## Cu2CdSiTe2S2 in #42
DFT (r2SCAN) results
r2SCAN electronic dielectric constant: 8.75

## AgZn2InSe4 in #121
DFT (r2SCAN) results
r2SCAN electronic dielectric constant: 7.29